Simulation summary

Ir(c-CCHCHCHCH)(CO)2* → Ir(CO)2* + c-CCHCHCHCH* on Ir(211); harmonic transition-state theory on rev-vdW-DF2 (remark: this method missed its lab check on barriers; an adsorbate's ring lies on the surface, and has nearly left its metal; no saddle, and the path may rise further); log10 of the forward rate constant in s⁻¹ (200 °C) 7.4; log10 of the forward rate constant in s⁻¹ (300 °C) 8.3; log10 of the forward rate constant in s⁻¹ (400 °C) 8.9
surface reaction SiH2I2_ads → SiH2I_ads + I_ads on single-crystal Mo(111); harmonic transition-state theory on rev-vdW-DF2 (remark: this method missed its lab check on barriers; it probably has a faster way to split; the saddle is mainly another motion than the bond's breaking; a reactant or product has no intact minimum; further bonds break past the saddle); log10 of the forward rate constant in s⁻¹ (200 °C) 12.6; log10 of the forward rate constant in s⁻¹ (300 °C) 12.6; log10 of the forward rate constant in s⁻¹ (400 °C) 12.6